First-principles data

We ran ωB97X-D3(BJ) on the vapor-phase abstraction reaction of SiH$_3$N(CH$_3$)$_2$ with bromine atoms producing SiH$_2$N(CH$_3$)$_2$ and HBr and found that its Si-H distance (reacting bond in the first reactant) is 1.49 Å, its Si-H Mayer bond order (reacting bond in the first reactant) is 0.95 and its Hirshfeld charge on the Si in the first reactant is 0.34 e.

We ran B3LYP-D4/C-PCM on the second transition state in the aqueous oxidation of the Si-H bond of Si(SiH3)F2-H (a cluster model of silicon) by peracetic acid with HF (3 further explicit waters, etchant at 1 mol/L, its parts already together, multistep oxidation; at this point: H-O forms, Si-H breaks, O-O breaks and H transfer) and found that its Si-H distance (bond to the leaving group) is 1.570 Å and its magnitude of the imaginary frequency is 533 cm-1.

When the fifth transition state in the aqueous cleavage of the Si-H bond of SiH2(NH2)-H (a cluster model of hydrogen-rich nitride or polysilazane) by OH⁻ (3 further explicit waters, etchant at 1 mol/L, associative path; at this point: Si-N breaks and 2 H transfers) is calculated with B3LYP-D4/C-PCM, the Si-H distance (bond to the leaving group) is 4.825 Å and the magnitude of the imaginary frequency is 1319 cm-1.

We ran ωB97X-D3(BJ) on the gas-phase protolysis SiHI2NH2 + NH3 → SiI2(NH2)2 + H2 and found that its Si-H distance (reacting bond in the first reactant) is 1.47 Å, its Si-H Mayer bond order (reacting bond in the first reactant) is 0.95, its Hirshfeld charge on the Si in the first reactant is 0.30 e, its H-N distance (reacting bond in the second reactant) is 1.01 Å and its H-N Mayer bond order (reacting bond in the second reactant) is 1.00.

When the first transition state in the aqueous cleavage of the Si-H bond of Si(OSiH3)2(SiH3)-H (a cluster model of silicon's native oxide) by HF2⁻ with NH4⁺ (3 further explicit waters, etchant at 1 mol/L, its parts already together, associative path; at this point: Si-F forms) is calculated with B3LYP-D4/C-PCM, the Si-H distance (bond to the leaving group) is 1.476 Å, the magnitude of the imaginary frequency is 60 cm-1, the Si-F distance (forming bond) is 2.118 Å and the angle between the forming bond and the bond to the leaving group is 80 degrees.

We ran B3LYP-D4/C-PCM on the intermediate in the aqueous cleavage of the Si-H bond of Si(SiH3)F2-H (a cluster model of silicon) by water (helped by NH3) (3 further explicit waters, etchant at 1 mol/L, associative path; at this point: adduct) and found that its Si-H distance (bond to the leaving group) is 1.483 Å, its Si-O distance (new bond) is 1.697 Å and its angle between the new bond and the bond to the leaving group is 117 degrees.

We ran B3LYP-D4/C-PCM on the first transition state in the aqueous cleavage of the Si-H bond of Si(SiH3)F2-H (a cluster model of silicon) by F⁻ with NH4⁺ (3 further explicit waters, etchant at 1 mol/L, its parts already together, associative path; at this point: Si-F forms and Si-O forms) and found that its Si-H distance (bond to the leaving group) is 1.487 Å and its magnitude of the imaginary frequency is 122 cm-1.

When the second transition state in the aqueous cleavage of the Si-H bond of Si(SiH3)3-H (a cluster model of silicon) by HF2⁻ (no further explicit waters, etchant at 1 mol/L, associative path; at this point: Si-H breaks and H transfer) is calculated with B3LYP-D4/C-PCM, the Si-H distance (bond to the leaving group) is 2.096 Å and the magnitude of the imaginary frequency is 110 cm-1.

We ran ωB97X-D3(BJ) on the transition state for the oxidative addition reaction RhCl(CO) + SiHCl$_3$ → RhH(SiCl$_3$)Cl(CO) in the gas phase (step 2 of 2 along the triplet reaction coordinate) and found that its Si-H distance (bond that the reaction breaks) is 3.54 Å, its Si-H Mayer bond order (bond that the reaction breaks) is 0.00, its Rh-Si distance (bond that the reaction forms) is 2.27 Å, its Rh-Si Mayer bond order (bond that the reaction forms) is 1.02, its Rh-H distance (bond that the reaction forms) is 1.67 Å and its Rh-H Mayer bond order (bond that the reaction forms) is 0.80.

We ran ωB97X-D3(BJ) on SiH$_2$I$_2$ + Si$_2$Cl$_6$ → SiHI$_2$SiCl$_3$ + SiHCl$_3$ (silylation, gas phase) and found that its Si-H distance (reacting bond in the first reactant) is 1.48 Å, its Si-H Mayer bond order (reacting bond in the first reactant) is 0.94, its Hirshfeld charge on the Si in the first reactant is 0.24 e, its Si-Si distance (reacting bond in the second reactant) is 2.31 Å, its Si-Si Mayer bond order (reacting bond in the second reactant) is 0.90 and its Hirshfeld charge on the Si at the reaction site in the second reactant is 0.24 e.

We ran ωB97X-D3(BJ) on the protolytic elimination of H$_2$ from SiH$_2$I$_2$ + CH$_3$SH to form SiHI$_2$SCH$_3$ in the gas phase and found that its Si-H distance (reacting bond in the first reactant) is 1.48 Å, its Si-H Mayer bond order (reacting bond in the first reactant) is 0.94, its Hirshfeld charge on the Si in the first reactant is 0.24 e, its H-S distance (reacting bond in the second reactant) is 1.34 Å and its H-S Mayer bond order (reacting bond in the second reactant) is 0.98.

When the transition state for the oxidative addition reaction Ir(CH$_2$CHCH$_2$)(CO)$_2$ + SiH$_4$ → IrH(CH$_2$CHCH$_2$)(SiH$_3$)(CO)$_2$ in the gas phase (reaction path with 2S+1 = 1) is calculated with ωB97X-D3(BJ), the Si-H distance (breaking bond) is 1.49 Å, the Si-H Mayer bond order (breaking bond) is 0.88, the Ir-Si distance (forming bond) is 3.20 Å, the Ir-Si Mayer bond order (forming bond) is 0.13, the Ir-H distance (forming bond) is 2.40 Å and the Ir-H Mayer bond order (forming bond) is 0.06.

When the gas-phase oxidative addition RuH2(PF3)3 + SiH2Cl2 → RuH3(SiHCl2)(PF3)3 is calculated with ωB97X-D3(BJ), the Si-H distance (broken bond, in the product) is 2.03 Å, the Si-H Mayer bond order (broken bond, in the product) is 0.23, the Ru-Si distance (new bond in the product) is 2.36 Å, the Ru-Si Mayer bond order (new bond in the product) is 0.71, the Ru-H distance (new bond in the product) is 1.64 Å and the Ru-H Mayer bond order (new bond in the product) is 0.65.

We ran B3LYP-D4/C-PCM on the intermediate in the aqueous oxidation of the Si-H bond of SiH2(GeH3)-H (a cluster model of SiGe) by H2O2 with HF (3 further explicit waters, etchant at 1 mol/L, its parts already together, multistep oxidation; at this point: adduct) and found that its Si-H distance (bond to the leaving group) is 1.493 Å, its Si-O distance (new bond) is 2.013 Å and its angle between the new bond and the bond to the leaving group is 78 degrees.